Simulation summary

Q: What does r2SCAN with hybrid band edges give for amorphous TaYO4 on GaN (remark: a learned potential made the glass; this method failed a lab check: barrier for electrons)?
A: The electron barrier is 1.62 eV.

Q: What does r2SCAN+rVV10 give for Ir5BeZn2GaAl (space group P4mm, #99) (partner: Cu(111))?
A: The work of adhesion to Cu(111) by r2SCAN+rVV10 is 4.22 J/m².

Q: What does r2SCAN+rVV10 give for the BaNb4O6(100)/TiS3(001) interface (remark: this method failed a lab check: work of separation)?
A: The work of separation is 1.89 J/m².

Q: What does r2SCAN+rVV10 give for the Pt(111)/BeO(11-20) interface (remark: this method failed a lab check: work of separation)?
A: The work of separation is 0.906 J/m².

Task: estimate the r2SCAN+rVV10 result for P4mm BaTiO3(100) on Cmcm Sr3Sn2O7(100).
Answer: work of separation 2.94 J/m², shortest distance across 1.92 Å and interface dipole 2.43 eV

Q: What does r2SCAN+rVV10 give for P-62m Yb3Si5(10-10) on P-31m InSiTe3(0001) (remark: this method failed a lab check: work of separation)?
A: The work of separation is 0.753 J/m².

Task: estimate the DFT-HSE06 result for PbHg3CdZn4Sn3O16 (space group P2, #3).
Answer: least vertical distance from the electrons' band to the next, near its edge, in HSE06, up to 5 eV 2.55 eV

Task: estimate the r2SCAN+rVV10 with HSE06 band edges result for NiCl2(0001) covered by LiCl(100).
Answer: valence offset (film less substrate) 0.273 eV and conduction offset (film less substrate) 3.93 eV

Task: estimate the r2SCAN+rVV10 with HSE06 band edges result for Bi2SiO5(100) covered by NaCl(100).
Answer: valence offset (film less substrate) -0.565 eV and conduction offset (film less substrate) 2.38 eV

Q: What does r2SCAN+rVV10 with HSE06 band edges give for RbHoSe2(10-11) covered by CaMg2N2(10-11), fit 3 (remark: 4f levels left out)?
A: The valence offset (film less substrate) is 1.85 eV and the conduction offset (film less substrate) is 2.59 eV.

Q: What does HSE06 + SOC give for the Zn0.4375Cd0.5625Se/Zn0.75Cd0.125Mg0.125Se interface on InP(001)?
A: The electron barrier from the first layer into the second is 0.398 eV, the hole barrier from the first layer into the second is 0.0129 eV, the calculated first layer's gap is 1.68 eV and the calculated second layer's gap is 2.10 eV.

Task: estimate the r2SCAN with HSE06 band edges result for Ni3Si/SiGe(110).
Answer: electron barrier 0.666 eV and hole barrier 0.369 eV